[r2SCAN+rVV10] La6P3OS2 (C2/m): magnitude of the S quadrupole coupling constant = 1.68 MHz, highest pure quadrupole resonance frequency of sulfur = 0.856 MHz
[r2SCAN+rVV10] WNiRb2S4 (Fddd): magnitude of the S quadrupole coupling constant = 5.05 MHz, highest pure quadrupole resonance frequency of sulfur = 2.64 MHz